Compound, Symmetry, System, Functional, Remark, Result
zinc-blende cadmium telluride, F-43m, "complex of a Cl atom occupying a Te lattice site and a vacant Cd site (Cl_Te–Va_Cd), defect charge -1, point group C3v", PBEsol at r²SCAN's lattice, -, "average Cl–Cd bond length (3 bonds of the defect Cl, 64-site supercell, single k-point) 2.761 Å"
amorphous Ga-Zn mixed oxide with a molar Ga-to-Zn ratio of 5:1, -, "O atom (bonded to 2 Ga and 1 Zn at 1.81 to 2.01 Å), quenched structure 5, no defects", LAK on r²SCAN geometries, such values missed their lab check; a learned potential made the glass, ¹⁷O quadrupole coupling constant (C_Q) 4.84 MHz
Janus monolayer of SnS-type SnGeS2 with the GeS half above and the SnS half below, -, "high-symmetry nonpolar form, at the FE lattice parameters", HSE06 on r²SCAN+rVV10 geometries, not checked against measurements, ΔE vs. the polar structure 475.30 meV per 4-atom cell
α-quartz silicon dioxide, -, "complex of a F atom occupying an O lattice site and a S atom occupying an O lattice site (F_O–S_O), charge 0, spin 1/2, about C1 symmetry, nucleus: O with 2 Si at 1.61 Å, 5.04 Å from the atom with the most spin", PBEsol on HSE06 geometries, this charge is never the stable one, isotropic part of the ¹⁷O hyperfine tensor -4.29 MHz; ¹⁷O anisotropic HFCC A_aniso (A∥ = A_iso + 2A_aniso) -0.54 MHz; electric quadrupole interaction constant eQV_zz/h of O-17 -5.30 MHz; atomic spin population (Voronoi partitioning) 0.007 electrons
"dissociation of adsorbed Si3H8 into adsorbed SiH3SiH2 and SiH3 on the Co/Si-terminated CoSi(100) surface bearing 1.3 N,N'-diisopropylacetamidinate (iPr-amd) per nm²", -, "1.56 nm² cell, iPr-amd: N,N'-diisopropylacetamidinate", harmonic transition-state theory on r²SCAN+rVV10//rev-vdW-DF2, the same calculation in rev-vdW-DF2 missed its lab check on clean surfaces' barriers; the slab's lower magnetic state isn't used, "common logarithm of the rate constant of the back reaction in s⁻¹ per site, at 300 °C and unit coverages 0.7; log₁₀ of the reaction probability per gas-surface collision at 300 °C, without blocking by the layer 0.0"
"fluorinated monoclinic HfO2(001), with 7.6 bridging F per nm²", -, "surface Hf atom (bonded to 4 O and 2 F, and to F of the adsorbate; 1.1 Å below the adsorbate-free surface's top heavy atom; one of 2 alike) beside reacted SiF4 (split into F3Si (on Hf and O) and F (on Hf)), coverage 0.95 per nm²", r²SCAN on r²SCAN+rVV10 geometries, "one of several forms of this termination; the surface is metastable, as it has a lower form; other products may be lower", Bader charge on Hf in the ground state 2.67 e; Bader charge of Hf with the core hole (hole charge included) 2.85 e; range of initial-state Hf 4f7/2 core-level shifts among like atoms (max − min) 0.32 eV
reactant complex of the gas-phase abstraction Ru(PhEt)(chd) + F → Ru(cyclo[C(CH2CH2)CHCHCHCHCH])(chd) + HF, -, "doublet; PhEt: ethylbenzene, chd: 1,3-cyclohexadiene", r²SCAN-D4//ωB97X-D3(BJ), not checked against measurements, enthalpy relative to the separated reactants at 298 K -258.8 kJ mol⁻¹
hexagonal boron nitride, -, "complex of a B antisite on the N site and a N antisite on the B site (B_N–N_B), at the measured lattice, charge +1, spin 1/2, about Cs symmetry, nucleus: N with 1 N at 1.34 Å and 2 B at 1.45 to 1.54 Å, with the most spin", DD-PBE0 on HSE06 geometries, -, isotropic hyperfine parameter A_iso of ¹⁴N 14.8 MHz; axial part b of the ¹⁴N hyperfine interaction (A∥ = a_iso + 2b) 20.4 MHz; atomic spin population (Voronoi partitioning) 0.362 electrons
a-Al2O3 on a-SiO2, -, O atom (bonded to 3 Al at 1.75 to 1.88 Å; 4.2 Å from the defect's centre; 5.3 Å into the amorphous Al2O3 from the other interface) at interstitial H (charge +1; 5.1 Å into the amorphous Al2O3 from the interface) in a stack, r²SCAN ΔSCF on HSE06 geometries, atoms' shifts narrowly missed their lab check; one small model of the interface; includes a wider rearrangement of the stack, ΔEB(O 1s) referenced to the average line position inside the a-Al2O3 layer without the defect 0.95 eV
purple gold (AuAl2), Fm-3m, "In atom occupying an Au lattice site (In_Au), chemical-potential range limited by precipitation of the pure elements or by vacancies forming spontaneously, without other compounds as competing phases", r2SCAN, not checked against measurements, heat of solution of bulk indium at the Au-rich limit 2.16 eV; heat of solution of bulk indium at the Al-rich limit 0.71 eV
the reaction H2O* → OH* + H* on Ru(0001) precovered with 3.1 Me-amd per nm², -, "1.59 nm² cell, Me-amd: N,N'-dimethylacetamidinate", optB88-vdW//rev-vdW-DF2, the same calculation in rev-vdW-DF2 missed its lab check on clean surfaces' barriers; any barrier to entering the layer is left out, TS energy vs. gas-phase reactant -0.02 eV
"amorphous mixed oxide of indium, gallium and zinc in the atomic proportions 5:1:6", -, "O atom (bonded to 1 In and 3 Zn; 2.90 Å from the defect) at an O vacancy with one H 2.7 Å away (charge -1; as H on metal; the missing O was bonded to 1 In and 3 Zn; the metals nearest to the vacant site are Zn at 1.6 Å, Zn at 1.8 Å, In at 2.0 Å, Zn at 2.2 Å and Zn at 3.1 Å)", r2SCAN, "not checked against measurements; a learned potential made the glass; it may ionize in a larger cell; metals trap two of the electrons, and in HSE06 such forms are almost never as stable as charge +1; without the cell's charged background, about 0.2 eV higher per unit of positive charge; with the core hole its sign may differ", "O 1s BE shift (initial state only) vs. mean O BE of the defect-free film -0.48 eV; O 1s BE shift (initial state only, same atom, defective minus pristine) 0.19 eV"